With PBEsol, we obtain for the neutral Pt vacancy in FeCo3Pt4 (I4/mmm) (calculated in a cell of 32 atoms) an average DOS within approximately ±0.4 eV of the Fermi level of 1.101 states/eV per atom, a spin polarisation in the vicinity of the Fermi level of -52.94 %, a net spin magnetisation per cell of 40.08 μB and a largest local magnetic moment (spin contribution) of 3.052 μB. Calculations on TaOsSb (F-43m) with LDA yield a calculated smallest direct gap of 1.655 eV. With PBEsol, we obtain for SrPdAgAs2 (P4/nmm) a ΔHf of -0.68 eV atom⁻¹. With r²SCAN+SOC, we obtain for the neutral La vacancy in BaLaBi (I4/mmm) (30-atom supercell, referenced to the pure elements) (remark: doubtful: it includes the strain energy of another functional's geometry) a defect formation enthalpy ΔHf of 0.66 eV. Calculations on a (11-20) slab of BaSnO3 (barium tin oxide) (R-3) (5.7 Å thick film) with r2SCAN yield a surface energy σ of 0.73 J m⁻². With PBEsol+D3, we obtain for a (110) slab of elpasolite-type Cs2NaAlF6 (12.1 Å thick film) a conduction band minimum below the vacuum level of 1.12 eV. Calculations on Ni replacing In in delafossite copper indium oxide (R-3m) (1/7 substitution) with PBEsol yield a net spin magnetisation per cell of 1 μB and a largest local magnetic moment (spin contribution) of 0.880 μB. Calculations on a (11-20) slab of MgScAu2Si2 (P-6m2) (8.4 Å thick film) with HSE06 yield a vacuum work function of 4.31 eV. Calculations on SrMgAgAl2 (Imm2) with r2SCAN yield a ΔHf of -0.25 eV atom⁻¹. With BEEF-vdW, we obtain for a neutral Pt vacancy (site 1 of 2) in MoVPt2Se8 (P2) (24-atom cell) (remark: doubtful: the average over energy may be far from the value at the Fermi level itself, and can even change the other way) an average DOS within approximately ±0.4 eV of the Fermi level of 0.358 states/eV per atom. Calculations on a neutral Ag vacancy in SrAg2S2 (I41/amd) (30-atom cell) with rVV10 yield a calculated largest spacing between adjacent energy levels near the Fermi level of 1.577 eV and a calculated energy separation between the highest filled and lowest empty states of 0.000 eV. With r2SCAN, we obtain for a (100) slab of SnSi4C2Ge3 (Imm2) (5.2 Å thick film) a calculated Eg of 0.00 eV.